First-principles data

| formula | symmetry | method | result |
|---|---|---|---|
| Si2O3Br2 | No. 80 | r²SCAN+rVV10 | ΔHf -2.24 eV per atom |
| TiTaOs2 | No. 123 | DFT-PBE | cell volume per atom 15.5 A^3/atom |
| CuZr2NbSe6 | No. 148 | r²SCAN+rVV10 | cell volume per atom 21.7 A^3/atom |
| double perovskite Ca2CrSbO6 | - | r²SCAN+U+rVV10 | ΔHf -2.65 eV per atom |